[HSE06+D3(BJ)] MgCdZn2S4 [P3m1]: computed smallest direct gap = 2.798 eV
[DFT (PBE)] MnCd2S3 [I-4m2] (remark: doubtful): directionally averaged hole effective mass (harmonic mean) = 1.615 m_e